Simulation summary

- In-Ga-Zn oxide (amorphous, 1:4:1 metal atomic ratio), O atom (bonded to 2 Ga and 2 Zn; 2.94 Å from the defect) at interstitial H (charge +1; as a hydroxyl; nearest metals Zn at 2.4 Å, In at 2.7 Å, In at 2.8 Å, Zn at 2.9 Å and Ga at 3.2 Å): r2SCAN (remark: such values missed their lab check; a learned potential made the glass) electric quadrupole coupling constant C_Q of the O-17 nucleus -3.48 MHz, η$_{Q}$ 0.41
- In-Ga-Zn oxide (amorphous, 2:1:1 metal atomic ratio), O atom (bonded to 1 In, 1 Ga and 2 Zn; 3.90 Å from the defect) at interstitial H (charge -1; as a hydroxyl; nearest metals Ga at 2.2 Å, Zn at 2.3 Å, In at 2.4 Å, In at 3.0 Å and In at 3.0 Å): HSE06 on r2SCAN geometries (remark: such values missed their lab check; a learned potential made the glass; it may ionize in a larger cell; metals trap two of the electrons, and in HSE06 such forms are almost never as stable as charge +1) electric quadrupole coupling constant C_Q of the O-17 nucleus 3.53 MHz
- amorphous In-Ga oxide (In:Ga = 1:5), O atom (bonded to 3 Ga at 1.86 to 1.90 Å), defect-free, quenched sample 6: r2SCAN (remark: such values missed their lab check; a learned potential made the glass) electric quadrupole coupling constant C_Q of the O-17 nucleus 5.05 MHz, η$_{Q}$ 0.59
- InGaZnO$_{4}$ with an amorphous structure, O atom (bonded to 1 In, 1 Ga and 1 Zn; to 2 In, 1 Ga and 1 Zn without the defect; 3.15 Å from the defect) at an O vacancy holding one H (charge -1; as H on metal; the missing O was bonded to 1 In, 1 Ga and 1 Zn; nearest metals Zn at 1.7 Å, In at 1.9 Å, Ga at 2.3 Å, Ga at 2.6 Å and Ga at 3.1 Å): HSE06 on r2SCAN geometries (remark: such values missed their lab check; a learned potential made the glass; it may ionize in a larger cell; metals trap two of the electrons, and in HSE06 such forms are almost never as stable as charge +1) electric quadrupole coupling constant C_Q of the O-17 nucleus -2.87 MHz
- amorphous Ga-Zn-O with Ga:Zn = 1:2, O atom (bonded to 3 Ga; 3.81 Å from the defect) at interstitial H (charge -1; as a hydroxyl; nearest metals Ga at 2.5 Å, Zn at 2.6 Å, Zn at 2.7 Å, Zn at 2.8 Å and Ga at 2.8 Å): LAK on r2SCAN geometries (remark: such values missed their lab check; a learned potential made the glass; metals trap two of the electrons, and in HSE06 such forms are almost never as stable as charge +1) electric quadrupole coupling constant C_Q of the O-17 nucleus 5.38 MHz
- In-Ga-Zn oxide (amorphous, 2:3:1 metal atomic ratio), O atom (bonded to 1 In, 2 Ga and 1 Zn; 3.53 Å from the defect) at interstitial H (charge -1; as a hydroxyl; nearest metals Ga at 2.5 Å, In at 2.7 Å, In at 2.8 Å, In at 3.0 Å and Ga at 3.0 Å): HSE06 on r2SCAN geometries (remark: such values missed their lab check; a learned potential made the glass; it may ionize in a larger cell; metals trap two of the electrons, and in HSE06 such forms are almost never as stable as charge +1) electric quadrupole coupling constant C_Q of the O-17 nucleus -3.46 MHz
- In-Ga-Zn oxide (amorphous, 3:1:1 metal atomic ratio), O atom (bonded to 4 In; to 3 In without the defect; 3.84 Å from the defect) at interstitial H (charge -1; as a hydroxyl; nearest metals Zn at 2.3 Å, In at 2.4 Å, In at 2.5 Å, In at 3.0 Å and In at 3.2 Å): HSE06 on r2SCAN geometries (remark: such values missed their lab check; a learned potential made the glass; it may ionize in a larger cell; metals trap two of the electrons, and in HSE06 such forms are almost never as stable as charge +1) electric quadrupole coupling constant C_Q of the O-17 nucleus 3.07 MHz
- amorphous Ga-Zn-O with Ga:Zn = 1:1, O atom (bonded to 2 Ga and 1 Zn at 1.85 to 1.97 Å), defect-free, quenched sample 6: r2SCAN (remark: such values missed their lab check; a learned potential made the glass) electric quadrupole coupling constant C_Q of the O-17 nucleus 4.52 MHz, η$_{Q}$ 0.32
- amorphous In-Zn oxide (In:Zn = 1:2), O atom (bonded to 1 In and 3 Zn; 3.49 Å from the defect) at interstitial H (charge -1; as H on metal; nearest metals Zn at 1.7 Å, Zn at 1.7 Å, Zn at 2.6 Å, Zn at 2.7 Å and Zn at 2.9 Å): HSE06 on r2SCAN geometries (remark: such values missed their lab check; a learned potential made the glass; usually not the lowest form at this charge; includes a lasting rearrangement of the glass; the sign means little, as η is near 1) electric quadrupole coupling constant C_Q of the O-17 nucleus -3.10 MHz
- amorphous In-Zn-O with In:Zn = 1:5, O atom (bonded to 1 In and 3 Zn; 3.91 Å from the defect) at interstitial H (charge -1; as H on metal; nearest metals Zn at 1.7 Å, Zn at 1.7 Å, Zn at 2.1 Å, Zn at 2.6 Å and In at 3.1 Å): HSE06 on r2SCAN geometries (remark: such values missed their lab check; a learned potential made the glass; usually not the lowest form at this charge; the sign means little, as η is near 1) electric quadrupole coupling constant C_Q of the O-17 nucleus -2.24 MHz
- In-Ga-Zn oxide (amorphous, 2:1:2 metal atomic ratio), O atom (bonded to 2 In and 1 Zn; 2.92 Å from the defect) at an O vacancy holding two H (charge 0; as two H on metals; the missing O was bonded to 1 In, 1 Ga and 1 Zn; nearest metals Ga at 1.7 Å, Zn at 2.1 Å, In at 2.2 Å, Zn at 3.4 Å and Ga at 3.5 Å): r2SCAN (remark: such values missed their lab check; a learned potential made the glass) electric quadrupole coupling constant C_Q of the O-17 nucleus 5.67 MHz, η$_{Q}$ 0.42
- Ga$_{2}$O$_{3}$ with an amorphous structure, O atom (bonded to 3 Ga; 3.53 Å from the defect) at interstitial H (charge +1; as a hydroxyl; nearest metals Ga at 2.3 Å, Ga at 2.3 Å, Ga at 2.5 Å, Ga at 2.5 Å and Ga at 3.1 Å): HSE06 on r2SCAN geometries (remark: such values missed their lab check; a learned potential made the glass) electric quadrupole coupling constant C_Q of the O-17 nucleus 5.03 MHz